Simulation summary

Calculations on the Mo/o-Hf0.5Zr0.5O2/Mo stack in short circuit ((001)-oriented Pca2_1 film, (110)-oriented metal) (single-domain ordered alloy 8 cation planes thick, atomically sharp interfaces, body-centered cubic molybdenum strained to the film, top contact with yttrium replacing every outermost cation and 1/2 oxygen removed per replaced cation, polarization measured from cubic fluorite and directed toward that contact) with PBEsol with a finer k-mesh on r²SCAN+rVV10 geometries (remark: the same calculation in HSE06 missed its lab check) yield a conduction-band offset from the electrode Fermi level (P away from the interface) of 1.27 eV, an EC − EF at the interface that the polarisation points towards of 0.71 eV, a φBp at the interface where P points from the electrode into the film of 2.74 eV and a hole barrier Φh at the interface with positive bound polarization charge of 3.30 eV.

With LAK on r²SCAN geometries, we obtain for an O atom (bonded to 2 In, 1 Ga and 1 Zn; 3.33 Å from the defect) at interstitial H (charge +1; as a hydroxyl; nearest metals Ga at 2.5 Å, Zn at 2.5 Å, Zn at 2.7 Å, Ga at 2.8 Å and Ga at 3.0 Å) in InGaZnO4 in the amorphous phase (remark: such values missed their lab check; a learned potential made the glass; includes a lasting rearrangement of the glass) a ¹⁷O quadrupole coupling C_Q (eQV_zz/h) of -2.77 MHz.

Calculations on lanthanum-doped wurtzite AlN (33.3% of cation sites) ((0001) film, in-plane biaxial strain 0%, a single quasi-random Al32La16N48 configuration) with DFT (PBEsol) (remark: the same calculation in r2SCAN+rVV10 missed its lab check) yield a kt² of 4.3 %.

With PBEsol on HSE06 geometries, we obtain for Au on Si's site next to interstitial O in diamond cubic Si [Fd-3m] (charge 0, spin 1/2, about Cs symmetry, nucleus: Si with 4 Si at 2.33 to 2.36 Å, 4.72 Å from the atom with the most spin, mean of 2 alike) (remark: the isotropic part lacks core polarization) an isotropic ²⁹Si hyperfine parameter A_iso of -10.4 MHz and an A_dip(²⁹Si) (A∥ = A_iso + 2A_dip) of -2.40 MHz.

Calculations on hydrogen atom adsorbed on an amorphous HfO2 film surface with 6.7 × 10¹⁴ OH/cm² (adsorbate density 0.84 nm^-2) with HSE06-D3//r²SCAN+rVV10 (remark: not checked against measurements; one small patch, and a learned potential made the glass) yield an E_slab+ads − E_slab − E_ads,free of -0.71 eV and an adsorption energy using one-half the total energy of free H2 as the zero of 1.55 eV.

Calculations on the reaction CHCF* → CCF* + H* on Ir(111) with harmonic transition-state theory on optB88-vdW//rev-vdW-DF2 (remark: the same calculation in rev-vdW-DF2 missed its lab check on barriers) yield a base-10 logarithm of the forward reaction rate constant in s⁻¹ at 200 °C of -2.0, a base-10 logarithm of the forward reaction rate constant in s⁻¹ at 300 °C of 0.7, a base-10 logarithm of the forward reaction rate constant in s⁻¹ at 400 °C of 2.6, a lg(k_rev/s⁻¹) at 300 °C, site-normalised, unit coverages of 6.3 and a log10 of the reactive sticking probability at 300 °C of 0.0.

With HSE06 hybrid DFT, we obtain for Mn_Al in AlAs (remark: less sure for a partly filled d or f shell; this method missed its lab check) a (0/1-) defect level above the top of the valence band of 0.48 eV and a (0/1-) defect level below the bottom of the conduction band of 1.61 eV.

Calculations on wurtzite Al0.75Sc0.25N with Mg on 2.08% of the cation sites and Si on 2.08% of the cation sites (stress-free, one quasi-random Al34Sc12SiMgN48 cell) with r²SCAN+rVV10 yield a CN_eff(Si) of 4.0, a mean bond length around Si of 1.790 Å, a CN_eff(N) of 3.8 and a mean bond length around N of 1.927 Å.

Calculations on Sr4Bi3 [I-43d, no. 220] (relaxed using the r2SCAN functional) with PBEsol + Boltzmann transport with a constant mean free path (remark: the same calculation in r2SCAN missed its lab check; without dispersion, so weakly bound layers or chains may lie too far apart) yield a low-field Hall coefficient R0 at T = 295 K of 16.6 ×10⁻¹⁰ m³/C.

Calculations on Al on Si's site next to C on Si's site in β-Si3N4 [P63/m] (charge 0, C1 symmetry) with HSE06 at r²SCAN's lattice yield an interatomic distance d_C–N from the defect C, averaged over 3 adjacent N atoms of 1.383 Å.

With r²SCAN-D4//PBE0-D3(BJ), we obtain for the gas-phase reaction GaH2(NiPr2) → GaH + HNiPr2 (remark: not checked against measurements) a ΔH(298 K) of reaction of 124.4 kJ/mol.

Calculations on MoOCl4 adsorbed on a full inhibitor layer of ethanol (bound by EtOH + OH* → C2H5O* + H2O; 3.4 per nm²) on amorphous SiO2 with 4.1 OH/nm² (simulation cell cross-section 1.45 nm²) with r²SCAN+rVV10 (remark: not checked against measurements; one patch of a glass that a learned potential made; the slab has a lower form) yield a ΔE_ads for the molecularly adsorbed state (negative = stable) of -0.65 eV.

Calculations on Ge_Zn in ZnO (defect charge +2, concentration 1e20 cm⁻³, carrier-phonon scattering not included) with r²SCAN + T-matrix and Boltzmann transport (remark: this method missed its lab check on dopants that give free carriers; the defect's scattering is probably a little low) yield a defect contribution to the mean phonon scattering rate at 1.5 THz of 1.3 ns⁻¹, a defect contribution to the mean phonon scattering rate at 2 THz of 4.5 ns⁻¹, a defect contribution to the mean phonon scattering rate at 3 THz of 42 ns⁻¹ and a defect contribution to the mean phonon scattering rate at 4 THz of 49 ns⁻¹.

Calculations on Rh_Zr in t-ZrO2 (under the most favourable growth conditions for the dopant, Δμ_Rh = -0.32 eV and Δμ_Zr = -8.6 eV relative to the elemental phases) with r²SCAN with HSE06 band edges (remark: not checked against measurements) yield a formation energy at the VBM for charge state 0 of 1.84 eV, a formation energy at the VBM for charge state -1 of 4.59 eV, a formation energy at the VBM for charge state -2 of 8.67 eV, a formation energy at the VBM for charge state -3 of 12.02 eV, a formation energy at the VBM for charge state -4 of 16.91 eV and a formation energy at the VBM for charge state -5 of 21.65 eV.

With binary-encounter-Bethe (BEB) theory on Hartree-Fock orbitals with an ωB97M-V threshold, we obtain for gaseous AlBr2I (name: dibromoiodoaluminium) (remark: not checked against measurements) a kiz (Maxwellian, Te = 2 eV) of 4.7e-16 m³/s, a kiz (Maxwellian, Te = 3 eV) of 4e-15 m³/s, a kiz (Maxwellian, Te = 5 eV) of 2.6e-14 m³/s and a kiz (Maxwellian, Te = 10 eV) of 1.2e-13 m³/s.

Calculations on interstitial F in a stack of orthorhombic Hf0.5Zr0.5O2 between TiN(111) electrodes (interface 1, 1.1 Å from the electrode's surface plane, 6.3×10¹³ /cm²) with r2SCAN meta-GGA (remark: one site in one model; not checked against measurements) yield an E_form (EF = electrode Fermi level, μ referenced to molecular F2) of -4.81 eV.